bare 4H-SiC(11-20), etch step CH2F2(g) → CH2 (on 1 Si) + 2 F (each on 1 Si) (CH2F2 breaking its C-F bond), 1.07 nm² cell by transition-state theory on r²SCAN+rVV10 (remark: not checked against measurements; a lower path may exist; a spin crossing wasn't calculated; its electronic state is in doubt) → lg(r/s⁻¹) per free surface site at 250 °C, starting from the gas at a pressure of 1 Torr 4.2, lg(r/s⁻¹) per free surface site at 600 °C, starting from the gas at a pressure of 1 Torr 3.7, log10 k (k in s⁻¹) at 25 °C, starting from the adsorbed state 7.0, log10 k (k in s⁻¹) at 250 °C, starting from the adsorbed state 9.7, log10 k (k in s⁻¹) at 600 °C, starting from the adsorbed state 11.2
F-terminated Si₀.₅Ge₀.₅(100)-(2×1) surface with one F per dimer atom, etch step F2(g) → F (on a further Ge and a further Si) + F (on the site's own Si), with the surface's Ge-Si parted (the first reaction of F2 near the Si-Ge dimer bond of (*Ge)2(*GeF)SiF), near the site: one Ge atom starts bonded to F at 1.74, Si at 2.40, Si at 2.41, Si at 2.46 Å, 1.22 nm² cell by transition-state theory on rev-vdW-DF2//r²SCAN+rVV10 (remark: r2SCAN+rVV10 missed its lab check on barriers; another bond may react more easily; one random arrangement of the alloy; the saddle may be that of another motion) → lg(r/s⁻¹) per free surface site at 25 °C, starting from the gas at a pressure of 1 Torr 4.3, lg(r/s⁻¹) per free surface site at 250 °C, starting from the gas at a pressure of 1 Torr 4.0, lg(r/s⁻¹) per free surface site at 600 °C, starting from the gas at a pressure of 1 Torr 4.0
otherwise H-covered diamond(001)-2×1, reaction C2H2(g) → C2H2* (addition to dangling bonds; one C atom bonds to the bare site) at a bare C atom, neighbouring C site occupied by H, cell area 1.01 nm² by transition-state theory on RPBE//r²SCAN+rVV10 (remark: r2SCAN+rVV10 missed its lab check on barriers) → log rate (base 10, s⁻¹ per free site) with the gas at 1 Torr as the initial state, at 700 °C 0.8, log rate (base 10, s⁻¹ per free site) with the gas at 1 Torr as the initial state, at 900 °C 1.4, log rate (base 10, s⁻¹ per free site) with the gas at 1 Torr as the initial state, at 1100 °C 1.7
fluorinated TiO₂(101) (anatase) bearing 5.2 terminal F/nm² and 5.2 bridging F/nm², etch step *TiF + HCl(g) → *TiF-Cl + H (on 1 O), where Cl is shared with Ti (HCl splitting its H-Cl bond), at a site with one Ti that starts bonded to O at 1.86, O at 1.93, O at 1.93, O at 1.96, O at 2.00 and F at 1.98 Å, 1.16 nm² cell by transition-state theory on rev-vdW-DF2//r²SCAN+rVV10 (remark: not checked against measurements; a lower path may exist) → log10 of the rate of passage through the TS in s⁻¹ per free site from the gas-phase reactant at 1 Torr and 25 °C -28.1, log10 of the rate of passage through the TS in s⁻¹ per free site from the gas-phase reactant at 1 Torr and 250 °C -15.1, log10 of the rate of passage through the TS in s⁻¹ per free site from the gas-phase reactant at 1 Torr and 600 °C -8.2, log₁₀ of the surface reaction rate constant k (s⁻¹) from the adsorbed state at 25 °C -21.5, log₁₀ of the surface reaction rate constant k (s⁻¹) from the adsorbed state at 250 °C -7.6